DFT results

Crystal  Space group  Case  Theory  Remark  Total energy relative to the FM-initialised calculation [meV per Ni atom]
Ni2GeO4  Fd-3m  no spin  PBEsol+U  doubtful: it includes the strain energy of another functional's geometry  1988
PtNi6  C2/m  no spin  DFT (LDA)  -  29.04
La2NiSnO6  P21/c  no spin  vdW-DF-C09  doubtful: it includes the strain energy of another functional's geometry  566.0
SrMgNi<sub>4</sub>O<sub>8</sub>  I-4m2, No. 119  nonmagnetic calculation  DFT-PBEsol  -  60.77